rMS-RPBEl gives RbNaO₆ (C2/m, no. 12) a DOS near E_F (about ±0.2 eV) of 1.544 states/eV per atom.
DFT (r2SCAN) predicts that La₆UO₁₂ (R3̄, no. 148) ((0001) biaxial strain, ε = +1.5%) has a lowest zone-centre optic mode frequency (negative when imaginary) of 84.55 cm⁻¹, an average high-frequency dielectric constant of 4.282, a n_∞ (orientational average) of 2.069 and an extraordinary minus ordinary refractive index of -0.043.
DFT (r2SCAN) gives Ni₄SnSiO₈ (F4̄3m, no. 216) (parallel spins) an atomic volume of 10.2 A^3/atom.
DFT (PBEsol) predicts that BaCoZnAl (R3m) (+4.5% biaxial strain in the (11-20) plane, other dimensions held) has a calculated E_g of 0.00 eV.